First-principles data

rhombohedral KTe$_{3}$O$_{6}$F(01$\bar{1}$2) slab (R$\bar{3}$, rhombohedral), terminated by Te over O by r²SCAN => computed surface bandgap E$_{g}$ 3.68 eV
Zr6CoGa2 (P-62m), neutral Ga vacancy, Ga-rich by r²SCAN => formation energy E$_{f}$ 3.32 eV
Ti5C4N (R-3m), (10-110) surface, ending in Ti5C4N over Ti5C4N by r²SCAN => outward shift δz of outer C atoms with respect to mid-slab 0.03 Å, outward shift δz of outer N atoms with respect to mid-slab -0.06 Å
tetragonal SrCu$_{2}$O$_{4}$(110) slab (I4$_{1}$/a, tetragonal), terminated by half a plane of Sr over O by r²SCAN => outward shift δz of outer Sr atoms with respect to mid-slab -0.16 Å
wurtzite ZnTe (P6$_{3}$mc, hexagonal), Te interstitial, at the chemical potential limit most favorable to the defect by r²SCAN+rVV10 with HSE06 band edges => defect formation energy of the +2 charge state for E$_{F}$ at the valence band edge 2.39 eV, defect formation energy of the +1 charge state for E$_{F}$ at the valence band edge 2.25 eV, defect formation energy of the 0 charge state for E$_{F}$ at the valence band edge 2.60 eV, defect formation energy of the -1 charge state for E$_{F}$ at the valence band edge 4.89 eV, defect formation energy of the -2 charge state for E$_{F}$ at the valence band edge 6.85 eV
CuAuSeS3 (P21/m), (10-1) surface, ending in Se over 2 S, from the bulk band edges by HSE => valence band maximum below the vacuum level 6.00 eV
rhombohedral CaNi$_{4}$O$_{8}$(01$\bar{1}$2) slab (R$\bar{3}$m, rhombohedral), terminated by O over O and 2 Ni, from the bulk band edges by HSE => conduction band minimum below the vacuum level 5.45 eV
delta-AuSn (P63/mmc), dilute Mn solute by r²SCAN (remark: it replaces Sn) => ΔH$_{sol}$ at saturation 0.45 eV, relaxation volume ΔV$_{rel}$ -8.2 Å³ per solute atom, impurity moment μ$_{imp}$ 4.4 μ_B
Ta2Pd3Se8 (Pbam), Ta on Pd's site, site 4g at 0.14 0.28 0, in the growth that favours it most by r²SCAN with HSE06 band edges (remark: further charges may be stable) => defect formation energy of the +3 charge state for E$_{F}$ at the valence band edge -0.01 eV, defect formation energy of the +2 charge state for E$_{F}$ at the valence band edge -0.12 eV, defect formation energy of the +1 charge state for E$_{F}$ at the valence band edge 0.02 eV, defect formation energy of the 0 charge state for E$_{F}$ at the valence band edge 1.20 eV
hexagonal La$_{2}$O$_{3}$ (P$\bar{3}$m1, trigonal), Sr substituting for La neighboring Si substituting for La by PBE0 => trap level E$_{t}$ − E$_{v}$ (1+/0) 1.14 eV, trap level E$_{t}$ − E$_{v}$ (0/2-) 5.19 eV
orthorhombic HgZn$_{3}$Te$_{4}$(100) slab (Pmn2$_{1}$, orthorhombic), terminated by HgZnTe$_{2}$ over Te, from the bulk band edges by r²SCAN+rVV10 => valence band maximum below the vacuum level 5.17 eV
MgZn4O5 (P3m1), (11-20) surface, ending in MgZn4O5 over MgZn4O5, from the bulk band edges by r²SCAN => valence band maximum below the vacuum level 5.89 eV